Calculated properties

At the ωB97X-D3(BJ) level, the gas-phase protolysis Ti(N(CH3)2)4 + CH3OH → Ti(N(CH3)2)3(CH3O) + HN(CH3)2 shows a reaction entropy ΔS_r (298 K, 1 bar) of 27.3 J/(mol K) and a ΔZPVE from reactants to products of 3.0 kJ mol⁻¹.
According to ωB97X-D3(BJ), gas-phase abstraction from HfCl4 by SiH3 to form HfCl3 and SiH3Cl has a reaction entropy ΔS_r (298 K, 1 bar) of 13.0 J/(mol K) and a ΔZPVE from reactants to products of 9.0 kJ mol⁻¹.
According to ωB97X-D3(BJ), the gas-phase reaction CH3CH2OH + SiF(OSiH3)3 → HF + Si(OSiH3)3(OCH2CH3) (second reactant: a molecular model of a fluoride; surface modeled: silica) has a reaction entropy ΔS_r (298 K, 1 bar) of -27.3 J/(mol K) and a ΔZPVE from reactants to products of -5.7 kJ mol⁻¹.
At the ωB97X-D3(BJ) level, the protonolysis reaction RhCl(CO)2(g) + H2O2(g) → Rh(OOH)(CO)2(g) + HCl(g) shows a reaction entropy ΔS_r (298 K, 1 bar) of -27.6 J/(mol K) and a ΔZPVE from reactants to products of -7.5 kJ mol⁻¹.
At the ωB97X-D3(BJ) level, the gas-phase silylation Rh(CH2CHCH2)3 + SiH4 → Rh(CH2CHCH2)2(SiH3) + CH3CHCH2 shows a reaction entropy ΔS_r (298 K, 1 bar) of 41.8 J/(mol K) and a ΔZPVE from reactants to products of 6.7 kJ mol⁻¹.
According to ωB97X-D3(BJ), the gas-phase ligand exchange CuCl + SiH3N(CH3)2 → Cu(N(CH3)2) + SiH3Cl has a reaction entropy ΔS_r (298 K, 1 bar) of 3.0 J/(mol K) and a ΔZPVE from reactants to products of -3.7 kJ mol⁻¹.
According to ωB97X-D3(BJ), the gas-phase reaction HfI4 + Si(OCH3)(OSiH3)3 → Hf(OSi(OSiH3)3)I3 + CH3I (second reactant: a molecular model of a methoxy group; surface modeled: silica) has a reaction entropy ΔS_r (298 K, 1 bar) of -30.1 J/(mol K) and a ΔZPVE from reactants to products of -3.8 kJ mol⁻¹.
At the ωB97X-D3(BJ) level, the gas-phase ligand exchange Rh(acac)3 + BH3 → RhH(acac)2 + BH2OC(CH3)(CHC(CH3)(O)) (acac: acetylacetonate) shows a reaction entropy ΔS_r (298 K, 1 bar) of 45.1 J/(mol K) and a ΔZPVE from reactants to products of 12.0 kJ mol⁻¹.
At the ωB97X-D3(BJ) level, the insertion MoCl5(g) + SiH2(g) → Mo(SiH2Cl)Cl4(g) shows a reaction entropy ΔS_r (298 K, 1 bar) of -161.7 J/(mol K) and a ΔZPVE from reactants to products of 17.8 kJ mol⁻¹.
At the ωB97X-D3(BJ) level, the gas-phase oxygen transfer RhCp + N2O → RhOCp + N2 shows a reaction entropy ΔS_r (298 K, 1 bar) of 2.3 J/(mol K) and a ΔZPVE from reactants to products of -3.1 kJ mol⁻¹.
According to ωB97X-D3(BJ), the gas-phase reaction CoCp2 + Si(OH)4 → Co(OSi(OH)3)Cp + CpH (second reactant: a molecular model of a silanol, in a model with no Si-H; surface modeled: silica) has a reaction entropy ΔS_r (298 K, 1 bar) of 44.2 J/(mol K) and a ΔZPVE from reactants to products of -0.5 kJ mol⁻¹.
At the ωB97X-D3(BJ) level, the gas-phase formation of SiHCl(CH3)2 and SiH2ClCH3 from SiH(CH3)3 and SiH2Cl2 via ligand exchange shows a reaction entropy ΔS_r (298 K, 1 bar) of 14.9 J/(mol K) and a ΔZPVE from reactants to products of 0.2 kJ mol⁻¹.
At the ωB97X-D3(BJ) level, the gas-phase ligand exchange IrF6 + Si2H6 → IrHF5 + SiH3SiH2F shows a reaction entropy ΔS_r (298 K, 1 bar) of 49.0 J/(mol K) and a ΔZPVE from reactants to products of 0.5 kJ mol⁻¹.
At the ωB97X-D3(BJ) level, the silylation channel of the gas-phase Ir(CH2CHCH2)(CO)3 + Si2H6 reaction leading to Ir(SiH3)(CO)3 + SiH3CH2CHCH2 shows a reaction entropy ΔS_r (298 K, 1 bar) of 46.6 J/(mol K) and a ΔZPVE from reactants to products of -0.8 kJ mol⁻¹.
According to ωB97X-D3(BJ), the exchange reaction NbF5(g) + Al(N(CH3)2)3(g) → Nb(N(CH3)2)F4(g) + Al(N(CH3)2)2F(g) has a reaction entropy ΔS_r (298 K, 1 bar) of 37.0 J/(mol K) and a ΔZPVE from reactants to products of -0.1 kJ mol⁻¹.
At the ωB97X-D3(BJ) level, the gas-phase ligand exchange Pt(MeCp)(CH3)3 + AlH3 → PtH(CH3)3 + AlH2(MeCp) (remark: a species has a lower, rearranged form) shows a reaction entropy ΔS_r (298 K, 1 bar) of 48.1 J/(mol K) and a ΔZPVE from reactants to products of 1.5 kJ mol⁻¹.